SiO2 on Si0.75Ge0.25(110) strained to Si, Si dangling bond (backed by three Si, a centre of the Pb family) near the interface, 0.7 Å into the Si0.75Ge0.25 from interface 2, total charge 0, reaction: Si• + H2O → Si-OH + H
functional: HISS
remark: one path at one site in one model; the bonds that change differ from those named; the released atom ends up bonded, not free; the products have a lower arrangement; not checked against measurements
final-state energy relative to the isolated neutral dangling bond and gas-phase H2O: 0.69 eV